DFT results

r²SCAN+rVV10 predicts that InSiSe3 in R-3 has a calculated band gap Eg of 1.29 eV.